{"compound": "low-density a-InGaZnO₄ model with ρ = 5.24 g·cm⁻³", "system": "In atom (with a share of the trapped electrons; neighbours O at 2.11, 2.12, 2.15 and 2.42 Å; nearest metal Zn at 2.73 Å; 1.71 Å from the defect) at an O vacancy (charge 0; the missing O was bonded to 2 In and 2 Zn; nearest metals In at 1.7 Å, Zn at 1.9 Å, In at 2.1 Å, Zn at 2.1 Å and Ga at 3.4 Å)", "method": "HSE06 on r2SCAN geometries", "remark": "such values missed their lab check, which had only other elements; a learned potential made the glass", "quadrupole coupling C_Q of ¹¹⁵In [MHz]": -293, "field-gradient asymmetry η": 0.49}
{"compound": "silicon dangling bond with two silicon back bonds and one oxygen back bond near the interface of lanthanum-doped HfO₂ on SiO₂/Si(001)", "system": "0.4 Å deep in Si, interface 4, bottom Si(001)/SiO₂ interface", "method": "HSE", "remark": "one site in one model", "net spin moment (charge state 0) [μB]": 1, "length of the Si atom's shortest bond, to O (charge state 0) [Å]": 1.658, "intrinsic atomic orbital (IAO) charge of the Si atom (charge state 0) [e]": 0.54, "largest Hirshfeld spin of one atom, on Si (charge state 0) [μB]": 0.60}
{"compound": "Σ5 (001) twist grain boundary in L12 Al3Sc", "method": "GGA-PBEsol", "remark": "not checked against measurements", "grain boundary energy [J/m²]": 0.887}
{"compound": "two-atom system of uncharged He and Cu in free space", "system": "lowest electronic state identified", "method": "scalar-relativistic r2SCAN", "highest occupied orbital energy (0.05 Å apart) [eV]": -3.46, "highest occupied orbital energy (0.07 Å apart) [eV]": -3.41, "highest occupied orbital energy (0.1 Å apart) [eV]": -3.33, "highest occupied orbital energy (0.125 Å apart) [eV]": -3.30, "highest occupied orbital energy (0.15 Å apart) [eV]": -3.30, "highest occupied orbital energy (0.2 Å apart) [eV]": -3.31}
{"compound": "In₂Se₃ monolayer (α-In₂Se₃ type)", "system": "at -4% biaxial strain, in a form with sixfold metals and the middle anion centred (AbCaB), on the polar form's lattice", "method": "HSE06 on r2SCAN+rVV10 geometries", "remark": "not checked against measurements", "energy relative to the polar form [meV per 5-atom cell]": 35.93}
{"compound": "clean Mo(110)", "system": "reaction Mo(PhEt)2 → Mo(PhEt)* + PhEt* (Mo(PhEt)2 = bis(ethylbenzene)molybdenum) at a full inhibitor layer of bis(dimethylamino)dimethylsilane (bound by SiMe2(NMe2)2 → SiC6H17N2* + ½ H2; 2.0 per nm²), supercell area 1.54 nm², p_gas = 10 Pa", "method": "transition-state theory on optB88-vdW//r2SCAN+rVV10", "remark": "not checked against measurements; a higher saddle may lie on the way; from a constrained structure, not a true saddle; the inhibitors move aside, over an unknown barrier; with estimated vibrations", "log10 of the rate constant of the reaction from the adsorbed state in s⁻¹ (250 °C)": -23.3}
{"compound": "dehydrated a-SiO₂ (1.4 free OH nm⁻², strained and exposed Si)", "system": "reaction aniline → NHPh* + H* (by N-H scission, opening one of the surface's Si-O bonds), supercell area 1.45 nm², p_gas = 10 Pa", "method": "transition-state theory on HSE06-D3(BJ)//r2SCAN+rVV10", "remark": "r2SCAN+rVV10 missed its lab check on sticking probabilities; one patch of a glass that a learned potential made; the product can fall back, so it assumes a further step that takes 1 s; the slab has a lower form", "log10 of the net rate per site in s⁻¹, ignoring competing reactions (150 °C)": 3.8, "log10 of the net rate per site in s⁻¹, ignoring competing reactions (250 °C)": 3.2, "log10 of the net rate per site in s⁻¹, ignoring competing reactions (350 °C)": 2.4, "log10 of the net rate per site in s⁻¹, ignoring competing reactions (450 °C)": 0.3}
{"compound": "H-covered Si(001)-2×1, strained by +1.5% in its plane", "system": "reaction H* + H* → H2(g) (recombinative desorption) at the two atoms of one dimer (Si-H and Si-H), in-plane supercell area 2.44 nm²", "method": "transition-state theory on RPBE//r2SCAN+rVV10", "remark": "r2SCAN+rVV10 missed its lab check on barriers", "log10 of the rate constant of crossing the barrier in s⁻¹ (400 °C)": -5.1, "log10 of the rate constant of crossing the barrier in s⁻¹ (600 °C)": -0.8, "log10 of the rate constant of crossing the barrier in s⁻¹ (800 °C)": 1.9, "log10 of the rate constant of crossing the barrier in s⁻¹ (1000 °C)": 3.7}
{"compound": "the reaction Ir(cod)* → Ir* + cod* on Si-terminated IrSi(011) (axes b < a < c)", "system": "cod: 1,5-cyclooctadiene", "method": "r2SCAN+rVV10//rev-vdW-DF2", "remark": "the same calculation in rev-vdW-DF2 missed its lab check; only an estimate, as no saddle converged", "activation barrier from the adsorbed reactant [eV]": 2.96}
{"compound": "clean Cu(111)", "system": "Hf(NO3)4 adsorbed on a full inhibitor layer of acetic acid (bound by AcOH → C2H3O2* + ½ H2; 6.7 per nm²), in-plane cell area 1.48 nm²", "method": "optB88-vdW//r2SCAN+rVV10", "remark": "not checked against measurements; the adsorbed precursor has a lower state, perhaps behind a barrier", "molecular adsorption energy (negative if bound) [eV]": -0.79}
{"compound": "O interstitial in an amorphous In-Ga mixed oxide (In:Ga = 3:1 by moles of metal)", "system": "at a site where it rests at charge 0 as a peroxide ion, with O bonded to In at 2.12 Å, In at 2.13 Å, In at 2.63 Å, and O bonded to In at 2.16 Å, In at 2.41 Å, In at 2.54 Å", "method": "HSE", "remark": "a learned potential made the glass; not checked against measurements, and a related check on crystals missed; a single hole may be bound too weakly; one site in one model", "transition level below conduction band (0/-1) [eV]": 0.02, "transition level below conduction band (-1/-2) [eV]": 1.00, "transition level above valence band (0/-1) [eV]": 2.18, "transition level above valence band (-1/-2) [eV]": 1.21}
{"compound": "rhombohedral TiBaO₃", "system": "point defect Fe_Ba", "method": "DD-RSH-CAM", "remark": "a further charge may be stable; this method missed its lab check", "highest stable charge [e]": 2}
{"compound": "α-Al₂O₃", "system": "point defect Co_Al", "method": "HSE", "remark": "this method missed its lab check on levels", "emission width at 300 K (hole capture at charge -2) [eV]": 0.78}
{"compound": "Ge–H bond cleavage in GeF₃-H by F⁻ in aqueous solution", "system": "associative pathway, 3 additional explicit waters, etchant concentration 1 mol/L", "method": "PBE0-D3(BJ)/SMD//B3LYP-D4", "remark": "this method missed its lab check; the change with temperature is unreliable; ωB97M-V's barriers for Ge and SiGe are far above those from measured etch rates", "log10 of the Eyring rate per bond in s⁻¹ (80 °C, 1 mol/L of etchant)": -0.1}
{"compound": "3C-SiC", "space_group": "F4̄3m", "system": "B_Si–Hᵢ pair, most stable configuration of each charge state", "method": "DD-r2SCAN", "remark": "not checked against measurements", "relaxation volume (charge 0) [Å³]": -1.3, "slope of the formation energy with tensile biaxial strain in the (001) plane (charge 0) [meV/%]": 26, "slope of the formation energy with tensile strain under uniaxial stress along [110] (charge 0, minimum over orientations) [meV/%]": -46, "slope of the formation energy with tensile strain under uniaxial stress along [110] (charge 0, maximum over orientations) [meV/%]": 73}
{"compound": "transition state of the gas-phase ligand exchange IrCp(CO)2 + Al(CH3)3 → Ir(CH3)(CO)2 + Al(CH3)2Cp", "system": "S = 0 pathway, step 1 of 2", "method": "ωB97X-D3(BJ)", "Ir-C distance (bond that the reaction breaks) [Å]": 2.26, "Ir-C Mayer bond order (bond that the reaction breaks)": 1.20, "Al-C distance (bond that the reaction breaks) [Å]": 2.00, "Al-C Mayer bond order (bond that the reaction breaks)": 0.92, "Ir-C distance (bond that the reaction forms) [Å]": 2.89, "Ir-C Mayer bond order (bond that the reaction forms)": 0.14}
{"compound": "Al(CH₃)₃* fragmentation step giving Al(CH₃)₂* + CH₃* on an Rh(111) slab", "method": "r2SCAN+rVV10//rev-vdW-DF2", "remark": "this method puts whole depositions too far uphill; the slab's lower magnetic state isn't used", "reaction energy (each species adsorbed separately) [eV]": -0.24}
{"compound": "Al3Ti", "space_group": "I4/mmm", "system": "randomly placed Al vacancies, D022 structure, 12.0 per 100 lattice sites, or 16% of the Al sites", "method": "GGA-PBEsol", "remark": "the lattice partly rebuilt itself on relaxing; a cell changed shape, which a film might not allow; not fully relaxed", "density of states at the Fermi level [states/(eV atom)]": 0.67}
{"compound": "MoS₂ (4 layers, AbA BcB CaC BcB from bottom to top)", "system": "atomic planes listed from the bottom, A/B/C for anions and a/b/c for cations", "method": "optB86b-vdW", "remark": "not checked against measurements", "spacing between the facing atomic planes of layers 1 and 2 (from the bottom) [Å]": 3.036, "spacing between the facing atomic planes of layers 2 and 3 (from the bottom) [Å]": 3.035, "spacing between the facing atomic planes of layers 3 and 4 (from the bottom) [Å]": 3.036}
{"compound": "intermediate in the gas-phase ligand-exchange reaction Nb(CH₃O)₅ + SiH₂Cl₂ → Nb(CH₃O)₄Cl + SiH₂ClOCH₃", "system": "total spin 0, having both the existing and the new bonds", "method": "ωB97X-D3(BJ)", "entropy at 298 K and 1 bar relative to the separated reactants [J/(mol K)]": -192.9, "total Hirshfeld charge on the first reactant's atoms [e]": 0.18}
{"compound": "host Al-O bond close to the interface of an amorphous Al₂O₃ film on amorphous InGaZnO₄", "system": "0.3 Å into the amorphous InGaZnO4 from interface 1, total charge 0, reaction: among the atoms of Al-O + H2, a step that breaks In-O, Zn-O, Zn-O and H-H and forms Zn-O, Zn-H, Zn-O and O-H", "method": "HISS", "remark": "one path at one site in one model; a more direct path may be much lower; not checked against measurements", "energy of the transition state relative to the neutral site alone and H2 in the gas [eV]": 2.40}
{"compound": "GaF₃(011̄2) slab at its fivefold-coordinated site", "system": "reaction GaI3* → Ga vacancy + GaI3(g) at a top Ga atom (originally bonded to 5 F), 2.01 nm² slab cell", "method": "r2SCAN+rVV10", "remark": "not checked against measurements; a state may be metastable", "desorption energy of the etch product [eV]": 2.42}
{"compound": "amorphous multicomponent oxide with In, Ga and Zn cations in a mole ratio of 1:2:1", "system": "O atom (bonded to 2 In, 1 Ga and 1 Zn at 1.91 to 2.29 Å), sample 3, generated by quenching, no defect introduced", "method": "LAK on r2SCAN geometries", "remark": "such values missed their lab check; a learned potential made the glass", "quadrupole coupling C_Q of ¹⁷O [MHz]": -3.89}
{"compound": "gas-phase dissociative ionization e⁻ + HfF(NMe2)2 → HfF(NMe2) + NMe2⁺ + 2 e⁻", "method": "ωB97M-V//ωB97X-D3(BJ)", "remark": "not checked against measurements; a ground state's spin is unsure; the ion is taken intact, though it has a lower isomer", "thermochemical threshold energy at 0 K [eV]": 12.54}
{"compound": "anatase TiO2 with 1 Ga for Ti and 1 P for Ti in 8 formula units", "system": "lowest arrangement found, stress-free", "method": "r2SCAN+rVV10", "remark": "this method missed its lab check; these methods wrongly put other TiO2 phases below rutile", "energy relative to the rutile phase [meV per formula unit]": -5.4}
{"compound": "polar orthorhombic (Pca21) Hf₀.₂₅Zr₀.₇₅O₂ with Gd on 12.5% of the cation sites and compensating vacancies on 3.12% of the O sites", "system": "no applied stress, random alloy modelled by one Zr₂₁Hf₇Gd₄O₆₂ SQS, single-domain, axis convention: 1 the longest axis, 3 parallel to P on the fluorite-referenced branch", "method": "r²SCAN", "remark": "not checked against measurements; the polar phase is strongly distorted; a more distorted form of the stress-free polar phase is lower; linear only in small strains", "piezoelectric constant e31 [C/m²]": -1.34, "piezoelectric constant e32 [C/m²]": -1.04, "piezoelectric constant e15 [C/m²]": 0.04, "piezoelectric constant e24 [C/m²]": 0.90}
{"compound": "the gas-phase dissociation RuO2I → RuOI + O", "method": "r2SCAN-D4//ωB97X-D3(BJ)", "remark": "not checked against measurements; a ground state's spin is unsure", "bond dissociation energy at 0 K [eV]": 5.38}
{"compound": "gas-phase dissociative ionization e⁻ + Al(iBu)Cl2 → AlCl2 + iBu⁺ (rearranged) + 2 e⁻", "method": "PBE0-D3(BJ)//ωB97X-D3(BJ)", "remark": "not checked against measurements", "thermochemical threshold energy at 0 K [eV]": 9.70}
{"compound": "(Sc + F)-doped rutile TiO₂ (8-f.u. cell, 2 Ti replaced with Sc, 2 O replaced with F)", "system": "most stable of the configurations tested, unstressed, P1 space group", "method": "r2SCAN+rVV10", "remark": "not checked against measurements", "share of O in the valence band edge": 0.96, "share of Ti in the conduction band edge": 0.94, "share of O in the conduction band edge": 0.05}
{"compound": "dissociation of adsorbed C₂H₆ into 2 adsorbed CH₃ on the Si-terminated tetragonal WSi₂(112) surface", "method": "rev-vdW-DF2", "remark": "not checked against measurements", "reaction energy (each species adsorbed separately) [eV]": -1.35}
{"compound": "LaMo6S8", "space_group": "R-3", "system": "r2SCAN structure", "method": "GGA-PBEsol", "mean Fermi velocity [×10⁵ m/s]": 1.68}
{"compound": "H₂F₃⁻ attack on SiH(SiH₃)₂-H (a cluster representing silicon) with Si–H cleavage in water", "system": "associative pathway, 3 additional explicit waters, etchant concentration 1 mol/L", "method": "r2SCAN-D4/SMD//B3LYP-D4", "remark": "this method missed its lab check; the change with temperature is unreliable", "log10 of the Eyring rate per bond in s⁻¹ (80 °C, 1 mol/L of etchant)": 1.7}